| Formula | Space group | Case | Theory | Energy relative to the P1 order [meV/atom] |
|---|---|---|---|---|
| GaAlAs2 | Cm | R3m site ordering | PBE | -0.642 |
| InGaSb2 | Cm | Cm order | r2SCAN | 6.824 |